With PBEsol ΔSCF on r²SCAN+rVV10 geometries, we obtain for a Si atom (in a molecule with no bond to the surface; bonded to N and 3 C) of intact adsorbed trimethyl(pyrrolidino)silane on SiO<sub>2</sub>(101) (α-cristobalite, single SiOH: 4.9 nm⁻²) (adsorbate coverage of 0.61 per nm²) (remark: its lab check passed, but had no case like this) a Si 2p3/2 core ionization energy (relative to the vacuum level of the surface with no adsorbate, calibrated using one experimental peak) of 106.01 eV and an E<sub>B</sub>(Si 2p3/2) − E<sub>B</sub>(substrate Si 2p3/2) of -2.40 eV.

Calculations on a surface Si atom (bonded to 3 Si, and to Si of the adsorbate; level with the adsorbate-free surface's top heavy atom) beside the adsorbed product of the step Si-H* + SiCl4 → Si-SiCl3* + HCl on hydrogen-passivated Si(100)-2×1 surface with a single H on every dimer atom (adsorbate coverage of 0.85 per nm²) with HSE06 ΔSCF on r²SCAN+rVV10 geometries (remark: its lab check passed, but had no case like this; the product may have lower forms) yield a Si 2p3/2 core ionization energy (relative to the vacuum level of the surface with no adsorbate, calibrated using one experimental peak) of 104.14 eV and an E<sub>B</sub>(Si 2p3/2) − E<sub>B</sub>(substrate Si 2p3/2) of 0.23 eV.